Ag3AsO4 (space group P-43n, #218) by DFT-HSE06 -> magnetization M 0.00 μB/atom
W18O53 (space group P-1, #2) by DFT-r2SCAN -> magnetization M 0.00 μB/atom
Zr32Au14C16PS (space group Amm2, #38) by DFT-r2SCAN -> magnetization M 0.00 μB/atom
Y4GeTe3 (space group Cmmm) by DFT-r2SCAN -> magnetization M 0.00 μB/atom
Ag16FeAl7B8O32 (space group P1, #1) by DFT-r2SCAN (remark: the magnetic order is undecided) -> magnetization M 0.05 μB/atom
Na2CdF4 (space group Fd-3m, #227) by r2SCAN+rVV10 -> magnetization M 0.00 μB/atom
NaBa2IrO6 (space group Fm-3m, #225) by DFT-r2SCAN -> magnetization M 0.00 μB/atom
Sc3Ti2Ge3 (space group P6_3/mcm, #193) by DFT-PBEsol -> magnetization M 0.00 μB/atom